When P substituting for In in InN (F-43m) (1 in 16) is calculated with mBEEF (remark: doubtful), the ΔE_sub is 0.17 eV.
We ran r2SCAN+D3(BJ) on N_{O} (site 5 of 8) in MgCdZn6O8 (#6) (site fraction 1/16) and found that its ΔE_sub is 4.95 eV.
We ran PET-OMat-S (machine-learned potential) on Zn_{Ga} (next to 4 Cu, 4 Ga and 2 Pd) in Pd2Cu3Ga8 (#65) (site fraction 1/16) and found that its ΔE_sub is 0.03 eV.
When Sc_{Ti} in Heusler TiPd2Al (site fraction 1/8) is calculated with r2SCAN+D3(BJ)-ATM+SOC, the ΔE_sub is -0.92 eV.
When Pb_{Sn} in Ag6SnSb (#123) (site fraction 1/4) is calculated with r2SCAN+SOC, the ΔE_sub is 0.23 eV.
When Mg_{Co} in Heusler FeCo2Ge (#225) (site fraction 1/16) is calculated with r2SCAN+rVV10 (remark: doubtful: it includes the strain energy of another functional's geometry), the ΔE_sub is 1.85 eV.
We ran r2SCAN+SOC on Cu_{Ag} in L21 ScAg2In (site fraction 1/16) (remark: doubtful: it includes the strain energy of another functional's geometry) and found that its ΔE_sub is 0.09 eV.
When As_{Se} (next to 3 Ta) in HfTaS2Se2 (#8) (site fraction 1/12) is calculated with HSE06+D3(BJ), the ΔE_sub is 1.14 eV.
We ran DFT-r2SCAN on Cr substituting for Cd in stannite Cu2CdSiTe4 (I-42m) (1 in 4) and found that its ΔE_sub is 0.85 eV.
We ran mBEEF on Ru_{Ta} in C15 TaCo2 (site fraction 1/8) (remark: doubtful: it includes the strain energy of another functional's geometry) and found that its ΔE_sub is -0.05 eV.
When Y_{Zr} in cubic zirconium vanadate (#205) (site fraction 1/4) is calculated with r2SCAN+D3(BJ)-ATM, the ΔE_sub is 2.56 eV.
We ran r2SCAN+D4 on Te substituting for S in AgAuS (P21/m) (1 in 12) and found that its ΔE_sub is 0.47 eV.
We ran r2SCAN+rVV10 on Tl_{Sn} in Sn2TiO4 (#135) (site fraction 1/8) and found that its ΔE_sub is 1.22 eV.
We ran DFT-r2SCAN on Mo substituting for Zr in Zr2Zn3In3 (Pmmm) (1 in 8) and found that its ΔE_sub is 2.29 eV.
We ran DFT-PBEsol on Ta_{Ca} in CaIn2Bi2 (#194) (site fraction 1/6) (remark: doubtful) and found that its ΔE_sub is 4.74 eV.
We ran SCAN on Au_{Ge} in Ge2As2Te5 (#164) (site fraction 1/8) (remark: doubtful: it includes the strain energy of another functional's geometry) and found that its ΔE_sub is 0.12 eV.